Computed values

tetragonal Mg-Hf-Cu-Zn compound MgHfCu4Zn2 [No. 123]; HSE06 hybrid DFT (remark: doubtful: it includes the strain energy of another functional's geometry); formation energy -0.11 eV per atom
tetragonal MgIn2SiN4 [No. 121]; DFT (PBEsol); static dielectric constant 10.9
CaLaGa4 [Imm2]; PET-OMat-S (machine-learned potential) (remark: doubtful: it relaxed to a cell whose proportions differ from the given one's by over 8%); bulk modulus 53 GPa
trigonal Ga5AlP2Sb4 [No. 156]; r2SCAN meta-GGA; lattice constant a 4.189 Å; lattice constant c 20.54 Å; density 4.920 g/cm³; mean distance to the nearest neighbour 2.516 Å